When trigonal Rb2LiAu3 (P-3m1) is calculated with PBE, the hole effective mass (harmonic mean over directions) is 0.615 m0, the polycrystalline shear modulus in the Voigt-Reuss-Hill approximation is 7.99 GPa, the E_VRH is 20.61 GPa, the highest zone-center phonon frequency of the computed cell is 307.7 cm-1, the ν_VRH is 0.291 and the longitudinal sound velocity vl (polycrystalline) is 2.073 km s⁻¹.